Simulation summary

Compound; Space group; Functional; Remark; max. atomic moment [μ_B]; Magnetization [T]; Magnitude of the spin polarisation of the Fermi-level density of states [%]; Energy of the lowest non-ferromagnetic order relative to the ferromagnetic state [meV per magnetic atom]
B8 Rh18 V1 Zn10; P4/mbm; r2SCAN; the magnetic order is undecided; 0.80; 0.02; 15; 0.0